Computed values

compound, space group, functional, piezoelectric stress coefficient e33 maximized over crystal orientation [C/m2], piezoelectric coefficient d33 maximized over crystal orientation [pC/N], largest piezoelectric shear constant d [pC/N], unsigned hydrostatic piezo coefficient dh [pC/N], longitudinal g_max [mV m/N], highest electromechanical coupling constant K² (thickness mode) [%]
Li2SrSiO4, P3121, r²SCAN, 0.19, 1.7, 3.5, 0.0, 24.0, 0.3
LiInP2O7, P21, r²SCAN, 0.12, 1.3, 3.5, 0.7, 25.2, 0.3